formula; space group; system; theory; ionization potential [eV]
matlockite-type BaFCl; P4/nmm; (100) surface, 6.6 Å film; vdW-DF-cx; 5.76